formula  symmetry  functional  remark  ΔE_mix vs. Fm3̄m Cs₂AgInCl₆ and Fm3̄m K₂AgInCl₆ [meV per atom]
AgCl₆CsInK  F4̄3m, #216  PBEsol  doubtful: the cell and its end members may not have kept one structure  0.761